Calculated properties

FeVMoO7 in P-1 was studied in derived from Berry phases for the Born charges (r²SCAN+U+rVV10), where its maximum principal value of the molybdenum Born effective charge tensor equals 5.68 e.